r²SCAN gives AgGa2 (P-3m1) a free-carrier plasma frequency of 8.31 eV, an rms electron group velocity at EF of 12.8 ×10⁵ m/s, a ρ0λ product of 9.53 ×10⁻¹⁶ Ω m², a minimum plasma frequency of 6.37 eV, a maximum plasma energy ħω_p of 9.13 eV and a ρλ product along the best axis of 8.12 ×10⁻¹⁶ Ω m².
r²SCAN predicts that Y4Al3Si (Imm2) has a free-carrier plasma frequency of 2.60 eV, an rms electron group velocity at EF of 3.67 ×10⁵ m/s, a ρ0λ product of 28.7 ×10⁻¹⁶ Ω m², a minimum plasma frequency of 0.64 eV, a maximum plasma energy ħω_p of 4.09 eV and a ρλ product along the best axis of 12.3 ×10⁻¹⁶ Ω m².
r²SCAN gives Nb8Pt (I4/mmm) a free-carrier plasma frequency of 5.17 eV, an rms electron group velocity at EF of 4.74 ×10⁵ m/s, a ρ0λ product of 9.58 ×10⁻¹⁶ Ω m², a minimum plasma frequency of 4.76 eV, a maximum plasma energy ħω_p of 5.90 eV and a ρλ product along the best axis of 7.33 ×10⁻¹⁶ Ω m².
r²SCAN gives Sc6Ru5Ga (Immm) a free-carrier plasma frequency of 4.07 eV, an rms electron group velocity at EF of 5.44 ×10⁵ m/s, a ρ0λ product of 17.1 ×10⁻¹⁶ Ω m², a minimum plasma frequency of 3.71 eV, a maximum plasma energy ħω_p of 4.57 eV and a ρλ product along the best axis of 14.0 ×10⁻¹⁶ Ω m².
r²SCAN predicts that BaSr2Au6 (P6/mmm) has a free-carrier plasma frequency of 4.71 eV, an rms electron group velocity at EF of 8.80 ×10⁵ m/s, a ρ0λ product of 20.3 ×10⁻¹⁶ Ω m², a minimum plasma frequency of 3.41 eV, a maximum plasma energy ħω_p of 5.24 eV and a ρλ product along the best axis of 17.0 ×10⁻¹⁶ Ω m².
r²SCAN gives Sc2Pt3Cu4 (C2/m) a free-carrier plasma frequency of 3.93 eV, an rms electron group velocity at EF of 4.45 ×10⁵ m/s, a ρ0λ product of 15.4 ×10⁻¹⁶ Ω m², a minimum plasma frequency of 3.27 eV, a maximum plasma energy ħω_p of 4.24 eV and a ρλ product along the best axis of 13.5 ×10⁻¹⁶ Ω m².
r²SCAN gives ZnGa4Al15 (P4/mmm) a free-carrier plasma frequency of 10.61 eV, an rms electron group velocity at EF of 13.8 ×10⁵ m/s, a ρ0λ product of 6.40 ×10⁻¹⁶ Ω m², a minimum plasma frequency of 10.18 eV, a maximum plasma energy ħω_p of 10.82 eV and a ρλ product along the best axis of 6.10 ×10⁻¹⁶ Ω m².
r²SCAN gives LaGaSi (I4_1md) a free-carrier plasma frequency of 2.35 eV, an rms electron group velocity at EF of 4.18 ×10⁵ m/s, a ρ0λ product of 41.6 ×10⁻¹⁶ Ω m², a minimum plasma frequency of 2.26 eV, a maximum plasma energy ħω_p of 2.39 eV and a ρλ product along the best axis of 39.2 ×10⁻¹⁶ Ω m².
r²SCAN predicts that Zr6RhIn2 (P-62m) has a free-carrier plasma frequency of 3.27 eV, an rms electron group velocity at EF of 2.92 ×10⁵ m/s, a ρ0λ product of 15.9 ×10⁻¹⁶ Ω m², a minimum plasma frequency of 1.88 eV, a maximum plasma energy ħω_p of 4.99 eV and a ρλ product along the best axis of 8.01 ×10⁻¹⁶ Ω m².
r²SCAN gives In5S7 (C2/m) a free-carrier plasma frequency of 2.20 eV, an rms electron group velocity at EF of 6.80 ×10⁵ m/s, a ρ0λ product of 75.0 ×10⁻¹⁶ Ω m², a minimum plasma frequency of 0.46 eV, a maximum plasma energy ħω_p of 3.50 eV and a ρλ product along the best axis of 31.1 ×10⁻¹⁶ Ω m².
r²SCAN gives Hf3Al4C6 (R-3m) a free-carrier plasma frequency of 2.64 eV, an rms electron group velocity at EF of 4.79 ×10⁵ m/s, a ρ0λ product of 38.6 ×10⁻¹⁶ Ω m², a minimum plasma frequency of 0.76 eV, a maximum plasma energy ħω_p of 3.18 eV and a ρλ product along the best axis of 26.9 ×10⁻¹⁶ Ω m².
r²SCAN gives MoCrIr2 (P4/mmm) a free-carrier plasma frequency of 5.58 eV, an rms electron group velocity at EF of 4.93 ×10⁵ m/s, a ρ0λ product of 8.49 ×10⁻¹⁶ Ω m², a minimum plasma frequency of 4.55 eV, a maximum plasma energy ħω_p of 6.03 eV and a ρλ product along the best axis of 7.53 ×10⁻¹⁶ Ω m².